DFT results

| formula | case | functional | remark | result |
|---|---|---|---|---|
| a-SiO2 slab with a trimethylsilyloxy surface density of 2.1/nm² and a surface OH density of 2.1/nm² | etch step (*O)3Si(OH) + HF(g) + HF(g) → (*O)3SiF + HF(g) + H2O(g) (HF replacing OH, with a second HF as the proton's relay), reacting Si initially has O nearest neighbors at 1.60, 1.61, 1.62 and 1.65 Å and loses its bond to the one at 1.62 Å, 1.45 nm² cell | transition-state theory on HSE06-D3(BJ)//r2SCAN+rVV10 | r2SCAN+rVV10 missed its lab check on barriers; one patch of a glass that a learned potential made; one site of one small amorphous model | log10 of the elementary-step rate constant in s⁻¹ from the adsorbed state at T = 25 °C -5.7; log10 of the elementary-step rate constant in s⁻¹ from the adsorbed state at T = 250 °C 2.1; log10 of the elementary-step rate constant in s⁻¹ from the adsorbed state at T = 600 °C 6.3 |
| otherwise H-terminated Si(001)-(2×1) | reaction Ge2H5* + H* → GeH2* + GeH4(g) (elimination from an adsorbed fragment; the group's GeH3 leaves with the other site's H, and its Ge atom bonds to that site) at the two atoms of one dimer (Ge-Ge2H5 and Ge-H), 2.36 nm² surface cell | transition-state theory on RPBE//r2SCAN+rVV10 | not checked against measurements; this method's largest rise lies between other states | log10 of the first-order rate constant for barrier crossing in 1/s at 400 °C -0.8; log10 of the first-order rate constant for barrier crossing in 1/s at 600 °C 2.7; log10 of the first-order rate constant for barrier crossing in 1/s at 800 °C 5.0; log10 of the first-order rate constant for barrier crossing in 1/s at 1000 °C 6.5 |
| (0001) face of β-Si3N4 bearing 6.0 NH2 and 6.0 NH per 100 Å² | reaction N-Zr(NEtMe)3* + N2H4 → N-Zr(NEtMe)2(NHNH2)* + HNEtMe (co-reactant's ligand exchange; following N-H* + Zr(NEtMe)4 → N-Zr(NEtMe)3* + HNEtMe; the grafted Zr is bonded to one NH and one NH2 of the surface), 1.50 nm² surface cell | transition-state theory on HSE06-D3(BJ)//r2SCAN+rVV10 | r2SCAN+rVV10 missed its lab check on barriers | log10 surface reaction rate constant (s⁻¹, from the adsorbed state, 100 °C) -2.7; log10 surface reaction rate constant (s⁻¹, from the adsorbed state, 200 °C) 0.6; log10 surface reaction rate constant (s⁻¹, from the adsorbed state, 300 °C) 2.8; log10 surface reaction rate constant (s⁻¹, from the adsorbed state, 400 °C) 4.3 |
| Ge(110), with one H on each top Ge atom | etch step (*Ge)(*GeH)2Ge(OH) + H2O(g) + H2O(g) → (*Ge)(*GeH)Ge(OH)2 + *GeH2 + H2O(g) (H2O breaking the Ge-Ge chain bond, with a second H2O as the proton's relay), 1.36 nm² cell | transition-state theory on rev-vdW-DF2//r2SCAN+rVV10 | r2SCAN+rVV10 missed its lab check on barriers; a lower path may exist | log10 of the elementary-step rate constant in s⁻¹ from the adsorbed state at T = 25 °C -23.7; log10 of the elementary-step rate constant in s⁻¹ from the adsorbed state at T = 250 °C -8.8; log10 of the elementary-step rate constant in s⁻¹ from the adsorbed state at T = 600 °C -0.8 |